{"formula": "tetragonal Rb2InGaTe4", "sg": "I-42m, no. 121", "xc": "the study of doping limits (r2SCAN+rVV10, against HSE06's band edges)", "n-type doping limit below the conduction band minimum [eV]": -0.24}
{"formula": "triclinic Na4TeO5", "sg": "P-1, no. 2", "xc": "the study of doping limits (r2SCAN+rVV10, against HSE06's band edges)", "n-type doping limit below the conduction band minimum [eV]": -0.47}
{"formula": "hexagonal BaSr2In6O12", "sg": "P-6, no. 174", "xc": "the study of doping limits (r2SCAN, against HSE06's band edges)", "n-type doping limit below the conduction band minimum [eV]": 1.00, "p-type pinning energy relative to the VBM [eV]": 1.58}
{"formula": "rhombohedral HgIn4As4Se", "sg": "R3m, no. 160", "xc": "the study of doping limits (r2SCAN+rVV10, against HSE06's band edges)", "n-type doping limit below the conduction band minimum [eV]": -0.64, "p-type pinning energy relative to the VBM [eV]": 0.71, "lower of the two doping limits, each measured into the gap from its band edge [eV]": -0.64}
{"formula": "GaN", "xc": "the study of doping limits (r2SCAN, against HSE06's band edges)", "n-type doping limit below the conduction band minimum [eV]": -1.29, "p-type pinning energy relative to the VBM [eV]": 0.07}
{"formula": "monoclinic LiMgAlP2", "sg": "P2_1/c, no. 14", "xc": "the study of doping limits (r2SCAN, against HSE06's band edges)", "n-type doping limit below the conduction band minimum [eV]": 0.59}
{"formula": "rhombohedral CdSnO3", "sg": "R3c, no. 161", "xc": "the study of doping limits (r2SCAN, against HSE06's band edges)", "n-type doping limit below the conduction band minimum [eV]": -1.50, "p-type pinning energy relative to the VBM [eV]": 1.70}
{"formula": "monoclinic Tl9GaTi3O12", "sg": "P2_1, no. 4", "xc": "the study of doping limits (r2SCAN, against HSE06's band edges)", "n-type doping limit below the conduction band minimum [eV]": 1.45, "p-type pinning energy relative to the VBM [eV]": 1.03, "lower of the two doping limits, each measured into the gap from its band edge [eV]": 1.03}
{"formula": "triclinic Mg5InAl9Te20", "sg": "P1, no. 1", "xc": "the study of doping limits (r2SCAN+rVV10, against HSE06's band edges)", "n-type doping limit below the conduction band minimum [eV]": 0.84, "p-type pinning energy relative to the VBM [eV]": 1.08, "lower of the two doping limits, each measured into the gap from its band edge [eV]": 0.84}
{"formula": "Y4PoTe5", "sg": "Pmc21", "xc": "the study of doping limits (r2SCAN+rVV10, against HSE06's band edges)", "n-type doping limit below the conduction band minimum [eV]": -1.12, "p-type pinning energy relative to the VBM [eV]": -0.24}
{"formula": "rhombohedral HgZnSeS", "sg": "R3m, no. 160", "xc": "the study of doping limits (r2SCAN, against HSE06's band edges)", "n-type doping limit below the conduction band minimum [eV]": -0.17}
{"formula": "tetragonal CdIn2SnAs4", "sg": "I-42m, no. 121", "xc": "the study of doping limits (r2SCAN+rVV10, against HSE06's band edges)", "n-type doping limit below the conduction band minimum [eV]": -0.55, "p-type pinning energy relative to the VBM [eV]": 0.18}